According to DFT (r2SCAN), La3Ag in P4/mmm (on the lattice of La3Cu) has a mean distance to the nearest neighbour of 3.358 Å and a mean distance from the Ag site to its 8 nearest neighbours of 3.264 Å.

At the DFT (PBEsol) level, Fe2Ni3Au in P4/mmm (on the lattice of Fe2Ni3Cu) shows a mean distance to the nearest neighbour of 2.409 Å and a mean distance from the Au site to its 12 nearest neighbours of 2.585 Å.

At the hybrid DFT (HSE06) level, BeHg3TeS3 in #160 (-2.4% uniaxial strain along [1-100], other dimensions held) shows a mean distance to the nearest neighbour of 2.295 Å, a shortest distance from Hg to its first shell of neighbours of 2.476 Å and a longest distance from Hg to its first shell of neighbours of 2.731 Å.

According to DFT (r2SCAN), ordered SnSe0.6Te0.4 in #12 (on the lattice of Pb5Se3Te2) has a mean distance to the nearest neighbour of 3.001 Å and a mean distance from the Sn site to its 6 nearest neighbours of 3.163 Å.

At the DFT (r2SCAN) level, MgSnPAs in I212121 (on the lattice of CdSnPAs) shows a mean distance to the nearest neighbour of 2.575 Å and a mean distance from the Mg site to its 4 nearest neighbours of 2.605 Å.

According to DFT (r2SCAN), NbRu2In in #225 (on the lattice of HfRu2In) has a mean distance to the nearest neighbour of 2.781 Å and a mean distance from the Nb site to its 8 nearest neighbours of 2.781 Å.

According to DFT (r2SCAN), BaSrPb4Te6 in #12 (-3.6% uniaxial strain along [010], other dimensions held) has a mean distance to the nearest neighbour of 3.219 Å, a shortest distance from Pb to its first shell of neighbours of 3.175 Å and a longest distance from Pb to its first shell of neighbours of 3.338 Å.

At the DFT (r2SCAN) level, WC-type HfS (+2.4% biaxial strain in the (11-20) plane, other dimensions held) shows a mean distance to the nearest neighbour of 2.645 Å, a shortest distance from Hf to its first shell of neighbours of 2.645 Å and a longest distance from Hf to its first shell of neighbours of 2.661 Å.

According to DFT (r2SCAN), Heusler ScPd2In in Fm-3m (on the lattice of TiPd2In) has a mean distance to the nearest neighbour of 2.772 Å and a mean distance from the Sc site to its 8 nearest neighbours of 2.772 Å.

According to hybrid DFT (HSE06), InAl4P3As2 in #44 (-3.6% biaxial strain in the (001) plane, other dimensions held) has a mean distance to the nearest neighbour of 2.344 Å, a shortest distance from Al to its first shell of neighbours of 2.308 Å and a longest distance from Al to its first shell of neighbours of 2.402 Å.

According to DFT (r2SCAN), Pb2SnCdSe4 in #6 (on the lattice of Pb2SnZnSe4) has a mean distance to the nearest neighbour of 2.721 Å and a mean distance from the Cd site to its 4 nearest neighbours of 2.673 Å.

According to DFT (r2SCAN), In2AlAs2Bi in #44 (on the lattice of In2AlAs2Sb) has a mean distance to the nearest neighbour of 2.598 Å and a mean distance from the Bi site to its 4 nearest neighbours of 2.755 Å.

According to DFT (r2SCAN), V4TiO8 in C2/m (on the lattice of Al4TiO8) has a mean distance to the nearest neighbour of 1.897 Å and a mean distance from the V site to its first shell of neighbours of 1.964 Å.

At the DFT (r2SCAN) level, Ti2VWN2 in #99 (on the lattice of Ti2TaWN2) shows a mean distance to the nearest neighbour of 1.992 Å and a mean distance from the V site to its 5 nearest neighbours of 2.135 Å.

At the DFT (r2SCAN) level, GeN2 in Pa-3 (on the lattice of SiN2) shows a mean distance to the nearest neighbour of 1.575 Å and a mean distance from the Ge site to its 6 nearest neighbours of 1.902 Å.

According to DFT (PBEsol), In2Ga5P3As4 in #160 (on the lattice of In2Al5P3As4) has a mean distance to the nearest neighbour of 2.441 Å and a mean distance from the Ga site to its 4 nearest neighbours of 2.443 Å.